First-principles data

compound; space group; theory; volume [Å³ per atom]
BiB4N4; R-3m, #166; vdW-DF3-opt2; 14.1
lanthanum rhenium oxide (La2Re2O7); Fd-3m, #227; r2SCAN meta-GGA; 13.5
calcium yttrium iron arsenide (Ca2YFe6As6); I4/mmm, #139; r2SCAN meta-GGA; 18.1
Sr12Co5FeGa6As6O18; C222, #21; DFT (PBEsol); 14.6
Y2AgCuO4; P2/c; r2SCAN meta-GGA; 15.1
Mg2SnPBr3; P-3m1; r2SCAN+rVV10; 25.0
platinum iridium bromide (PtIrBr7); P-1, #2; r2SCAN+rVV10; 26.6
Mn-Pt compound Mn2Pt; I4/mmm, #139; r2SCAN meta-GGA; 14.9